First-principles data

* PtS2 [Fd-3m, #227], (001) slab, 5.0 Å thick film: DFT (r2SCAN) surface energy per unit area 0.8 J m-2
* Rb2WBr6 [Fm-3m, #225], (111) slab, 11.9 Å thick film: optB88-vdW (remark: doubtful: it includes the strain energy of another functional's geometry) surface energy per unit area 0.2 J m-2
* Ag8Ge [I4/mmm], (100) surface, 8.6 Å film: PET-OMat-S (machine-learned potential) surface energy per unit area 0.8 J m-2
* VWSi4 [P4/mmm], (101) surface, 8.8 Å film: vdW-DF3-opt1 (remark: doubtful: it includes the strain energy of another functional's geometry) surface energy per unit area 2.5 J m-2
* BaAl2Ti2O8 [P-3, #147], (10-11) slab, 12.3 Å thick film: r²SCAN+D3(BJ) surface energy per unit area 1.0 J m-2
* Zr5Fe4Co [P4/mmm, #123], (110) slab, 4.4 Å thick film: hybrid DFT (HSE06) (remark: doubtful: it includes the strain energy of another functional's geometry) surface energy per unit area 1.7 J m-2
* MgInSnBi [P4mm, #99], (110) slab, 7.3 Å thick film: r²SCAN+SOC (remark: doubtful: it includes the strain energy of another functional's geometry) surface energy per unit area 0.4 J m-2
* Co3Pt4Cu [P4/mmm, #123], (110) slab, 9.5 Å thick film: DFT (r2SCAN) surface energy per unit area 2.1 J m-2
* Cu3Si2 [R-3m, #166], (10-11) slab, 4.6 Å thick film: hybrid DFT (HSE06) (remark: doubtful: it includes the strain energy of another functional's geometry) surface energy per unit area 1.0 J m-2
* TaSn [P2_13, #198], (001) slab, 10.8 Å thick film: r²SCAN+SOC surface energy per unit area 1.4 J m-2
* Ir2Co [C2/m, #12], (001) slab, 12.0 Å thick film: DFT (r2SCAN) surface energy per unit area 2.9 J m-2
* SrSbAsO6 [P312, #149], (11-20) slab, 7.7 Å thick film: PBEsol+D3(BJ) (remark: doubtful: it includes the strain energy of another functional's geometry) surface energy per unit area 1.4 J m-2